* La₇IrPt₄ (#8): DFT (r2SCAN) Bader partial charge averaged over La sites 1.37 e, Bader partial charge averaged over Ir sites -1.98 e, Bader partial charge averaged over Pt sites -1.90 e